Calculated properties

1. Ni at the Σ7 (111) twist grain boundary of fcc Cu, substituting for Cu, 0.86 solute atoms per nm²: PBEsol + Landauer transport (remark: the same calculation in r2SCAN missed its lab check on pure metals' clean boundaries; the solute hardly binds there; the solute's site lies off the boundary plane; the solute changed the boundary's structure; may not be converged) specific resistance added to the clean boundary's 0.012 fΩ m², specific resistance 0.117 fΩ m², mean electron reflection probability 11.6 %, Landauer conductance per area 0.9857 ×10¹⁵ S/m²